Computed values

According to DD-PBE0, interstitial H in amorphous Ga-Zn-O with an Ga/Zn atomic ratio of 1/1 (simulation cell of 162 atoms, sample ID 4, Fermi level at the conduction band bottom, energies vs. ½H2) (remark: a learned potential made the glass; not checked against measurements; includes a lasting rearrangement of the glass) has a formation energy at the most stable site (charge -1, as a hydroxyl beside two trapped electrons) of -0.32 eV.